First-principles data

With r2SCAN, we obtain for NiPt2 [Pnma] an E$_{form}$ of -0.10 eV/atom.